DFT results

Q: What does PBEsol give for a two-dimensional (2D) nanosheet of ZrSeS (same cell size and shape as SnSeS) (remark: doubtful)?
A: The electron affinity is 5.2 eV.

Q: What does PBE give for Nb2TaN3 in P-6m2?
A: The bulk modulus is 321 GPa.

Task: estimate the PBE result for ramsdellite MnO2 (biaxially strained by -3% in the (001) plane).
Answer: net moment 0.0 μB per atom

Q: What does GFN1-xTB (tight binding) give for ordered Ge0.25Si0.75 in P-6m2 (biaxially strained by +0.75% in the (11-20) plane)?
A: The lowest optical phonon at the zone centre (negative if imaginary) is 61.91 cm⁻¹.

Q: What does LAK give for Ru2PbBaO6 in P4/nbm (remark: doubtful: it includes the strain energy of another functional's geometry)?
A: The energy relative to the I-42m order is 5.804 meV/atom.

Q: What does vdW-DF-cx give for ordered PbHf0.5Zr0.5O3 in R3m (biaxially strained by -1.2% in the (11-20) plane)?
A: The mean electron mass is 0.35 electron masses.

Q: What does r2SCAN give for W2CoNi in Pmmm?
A: The energy of formation is 0.1 eV per atom.

Task: estimate the HSE06 result for ordered ZnSe0.5Te0.5 in P-4m2.
Answer: computed band gap 1.6 eV
In the lab, ZnSe0.5Te0.5 (alloy, F-43m) shows a band gap of 2.12 eV.

Q: What does PBE give for CsGe3P3 in Pmc2_1?
A: The computed band gap is 1.2 eV.

Q: What does PET-OMAD-S (machine-learned potential) give for ordered Sn0.125Si0.875 in P-43m (biaxially strained by +1% in the (001) plane) (remark: without LO-TO splitting)?
A: The top optical phonon is 472 cm⁻¹.

Q: What does PBEsol give for Al2PAs in P3m1 (+0.75% biaxial strain in the (0001) plane)?
A: The energy relative to the unstrained cell is 1.238 meV/atom and the mean in-plane stress, positive in tension is 1.261 GPa.

Q: What does PBE+D3(BJ) give for TiWMo2Se6Te2 in Cm (-1% biaxial strain in the (100) plane)?
A: The volume is 21 Å³ per atom.

Q: What does MACE-MPA-0 (machine-learned potential) give for WHfO4 in P2_1/c (+1% strain applied along the [010] axis)?
A: The volume is 13 Å³ per atom.

Task: estimate the vdW-DF-C09 result for Ti3YLa2O9 in P-3m1.
Answer: density of states within about 0.4 eV of the Fermi level 0.407 states/eV per atom

Task: estimate the LDA result for CuAgIn2 in P-6m2.
Answer: computed band gap 0.0 eV

Q: What does PBEsol give for ordered Hg0.5Zn0.5Se0.5Te0.5 in P2 (biaxially strained by +3% in the (001) plane)?
A: The volume is 26 Å³ per atom.